First-principles data

According to RPBE//rev-vdW-DF2, the reaction Ti(N(CH3)2)2Cl2* → Ti(CH3NCH2)(N(CH3)2)Cl2* + H* on Si-terminated C54-TiSi2(111) (remark: the barrier may be too low, as DFT didn't follow the whole path; the reactant is unbound in this method, so this means little) has an activation barrier from the adsorbed reactant of 1.34 eV.